compound  symmetry  case  functional  remark  result  observed
β-tritin tetranitride (0001) surface  -  5.2 Å thin film  DFT-PBE  -  vacuum work function 5.68 eV  -
titanium(IV) oxide(B)  C2/m  (110) surface plane, 3.6 Å thin film  RPBE  doubtful: it includes the strain energy of another functional's geometry  specific surface energy 0.33 J m⁻²  TiO2 (rutile, P42/mnm): mean surface energy = 2.2 J/m² (surface enthalpy)
tetragonal KAu4Sn2  I4/mcm  -  DFT-PBE  -  formation energy per atom -0.25 eV per atom  -
gallium monoarsenide (GaAs)  -  slab cut parallel to the (10-10) plane, ~10 Å thick, outermost As replaced by N  DFT (LDA)  doubtful: the gap is so narrow that the bands may be crossed or inverted  theoretical minimum direct band gap 0.068 eV  -
orthorhombic BiSbS2I2  Pmc2_1  Pb_Bi defect, 1 out of 4  PBE+D3(BJ)  -  energy of substitution 0.58 eV  -
orthorhombic diantimony triselenide (Sb2Se3)  Pnma  atomically thin sheet, number of layers: 2  rSCAN  doubtful  electron band mass 0.20 m_0  -
alpha-aluminum orthoarsenate  -  -  HSE06@PBE  -  theoretical VBM–CBM gap 5.82 eV  -
trigonal MgHgZnS3 (11-20) surface  P3m1  4.0 Å thin film  DFT-PBEsol  -  average distance from each atom to its closest neighbor 2.285 Å; height difference between the highest and lowest nuclei in the film 2.504 Å; shortest interatomic contact 2.178 Å  -